At the r2SCAN+rVV10 level, orthorhombic In2Ga3AlAs6 (No. 31) shows a magnetic moment per atom of 0.00 Bohr magnetons per atom. At the DFT-r2SCAN level, hexagonal TaW2C3 (No. 189) shows a shear modulus μ of 239 GPa and an E-modulus of 589 GPa. According to r2SCAN+rVV10, a neutral Sb vacancy in Y3SbTe6 (C2/m) has a ΔM_tot per vacancy of 0.00 Bohr magnetons. According to DFT-r2SCAN, triclinic Ca3MgCdO5 (No. 1) has a calculated band-gap energy of 3.39 eV. At the DFT-r2SCAN level, Zr7Rh3B16 (R-3m) shows an E_form of -0.90 eV/atom. According to derived from HSE06, and from the study of doping limits (r2SCAN, against HSE06's band edges), hexagonal Tm3CuGeS7 (No. 173) has a width of the Fermi-level window between the doping limits of 1.07 eV. According to DFT-r2SCAN, rhombohedral Y(BF4)3 (No. 161) has a magnetic moment per atom of 0.00 Bohr magnetons per atom. At the r2SCAN+rVV10 level, monoclinic ScZr3C3 (No. 12) shows a shear modulus μ of 114 GPa and an E-modulus of 276 GPa. According to r2SCAN+rVV10, tetragonal TlNd4Te3 (No. 139) has a cell volume per atom of 31.9 Å3/atom. According to DFT-r2SCAN, trigonal Y6AlGe2S14 (No. 143) has a density of 3.91 g/cc, a decomposition energy (negative if stable) of 21 meV/atom and an atomization energy per atom of 5.15 eV/atom. At the DFT-r2SCAN level, ZnB6N6 (Pmm2) shows a shear modulus μ of 72 GPa and an E-modulus of 176 GPa. At the DFT-r2SCAN level, a (0 0 1) slab of orthorhombic zirconium diarsenide (No. 62) (remark: perhaps lowered by a distortion) shows a surface formation energy of 1.06 J/m². At the DD-r2SCANH with spin-orbit coupling level, rhombohedral In2GaAlAs4 (No. 160) shows a calculated band-gap energy of 0.72 eV. At the DFT-r2SCAN level, tetragonal carbon dioxide (No. 122) shows a calculated band-gap energy of 8.59 eV. According to r2SCAN+rVV10, a (1 1 0) slab of orthorhombic osmium digermanide (No. 64) has a vacuum work function of 4.82 eV. At the r2SCAN+rVV10 level, Ca3Cu2O4Cl2 (I4/mmm) shows a site magnetic moment (max.) of 0.49 Bohr magnetons, a volume magnetization μ0M of 0.00 T and a ferromagnetic stabilization energy relative to the lowest competing magnetic order of -62 meV per magnetic atom.